Computed values

Task: estimate the r2SCAN result for ErIrO₄ (erbium iridium oxide) in #14.
Answer: E_f -2.15 eV per atom

Task: estimate the the study of adsorption in HSE06 (starting from r2SCAN+rVV10's structures) result for the ordered CdTe₀.₂₅Se₀.₇₅(210) surface in #215.
Answer: adsorption energy E_ads of CO calculated with the HSE06 hybrid functional -0.19 eV

Task: estimate the r2SCAN result for a neutral S vacancy in Ca2GeS4 in Pnma (S-rich).
Answer: formation energy 2.30 eV

Task: estimate the r2SCAN+rVV10 result for the (0001) surface plane of Bi₂In₂Se₅ (bismuth indium selenide) in #164.
Answer: surface energy per unit area 0.15 J m-2

Q: What does r2SCAN give for Ta₅P₆ (tantalum phosphide) in #193 (non-spin-polarized)?
A: The ρ is 9.78 g/cm^3, the energy of cohesion is 6.09 eV per atom and the electronic density of states at the Fermi level N(EF) is 0.31 per eV per atom.

Task: estimate the r2SCAN result for Rb₂Zn₅As₄ (rubidium zinc arsenide) in #63.
Answer: E_f -0.44 eV per atom

Task: estimate the r2SCAN result for the α-cristobalite gallium orthophosphate(011) surface.
Answer: ionization potential (IP) 8.23 eV

Q: What does r2SCAN give for intermetallic TiNiCu in #129?
A: The ρ is 7.44 g/cm^3, the ΔE vs. competing phases is -25 meV atom⁻¹, the energy of cohesion is 4.72 eV per atom and the electronic density of states at the Fermi level N(EF) is 0.38 per eV per atom.